Calculations on Mn substituting for Mg in Mg3N2 (Ia-3) (1 in 24) with HSE yield a substitution energy of 0.76 eV.
With rVV10, we obtain for Cr at the vanadium position (Cr_V) in Hf2VTe6 (P-1) (1 in every 4 substituted) a substitution energy of 0.22 eV.
Calculations on Sn substituting for Mg in MgSc3Au2 (Pmc21) (1 in 4) with GGA-PBEsol yield a substitution energy of -0.37 eV.
Calculations on Pb at the Si position (Pb_Si) in SiO2 (P6322) (1 in every 12 substituted) with optB88-vdW (remark: doubtful: it includes the strain energy of another functional's geometry) yield a substitution energy of 7.87 eV.